{"compound": "La2Pt3Hg3", "space_group": "#38", "method": "MS2", "density of states within about 0.2 eV of the Fermi level [states/eV per atom]": 0.519}
{"compound": "Ta7W", "space_group": "#65", "system": "-2% uniaxial strain along [100]", "method": "DFT (PBEsol)", "density of states within about 0.2 eV of the Fermi level [states/eV per atom]": 1.155, "energy relative to the unstrained cell [meV/atom]": 3.673, "uniaxial stress, positive in tension [GPa]": -3.472}